DFT results

At the SevenNet-0 (machine-learned potential) level, Ti₃ZrGe₂ [No. 42] (+2.4% [100] uniaxial strain) shows an E_strain of 3.113 meV/atom and a uniaxial stress σ (positive in tension) of 2.277 GPa.

At the SevenNet-l3i5 (machine-learned potential) level, Al₃Pd₇ [No. 12] (ε_biax = -1.6% in the (010) plane) shows an E_strain of 3.912 meV/atom and a mean in-plane stress σ_∥ (positive = tensile) of -2.756 GPa.